Q: What does optB88-vdW//r2SCAN+rVV10 give for the reaction O-H* + Hf(NEtMe)4 → O-Hf(NEtMe)3* + HNEtMe (Hf(NEtMe)4 = tetrakis(ethylmethylamido)hafnium) on a-InGaZnO4 slab with 6.9 surface OH per nm² (2.33 nm² cell) (remark: r2SCAN+rVV10 missed its lab check on barriers; one patch of a glass that a learned potential made; other bonds change too; the slab has a lower form)?
A: The transition-state energy referenced to the reactants at infinite separation is -2.65 eV.

Q: What does r2SCAN+rVV10 give for the reaction Hf(NEtMe)4 → HfC12H32N4(H)* (in which the surface's O-H bond parts, with what it took from the surface in brackets; Hf(NEtMe)4 = tetrakis(ethylmethylamido)hafnium) at a full inhibitor layer of ethanol (bound by EtOH + OH* → C2H5O* + H2O; 5.9 per nm²), less one molecule per cell, on a-HfO2 slab with 6.7 surface OH per nm² (1.19 nm² cell) (remark: not checked against measurements; an unconfirmed saddle; one patch of a glass that a learned potential made)?
A: The transition-state energy referenced to the reactants at infinite separation is -0.27 eV and the ETS(inhibited) − ETS(uninhibited), each at its best site is 1.34 eV.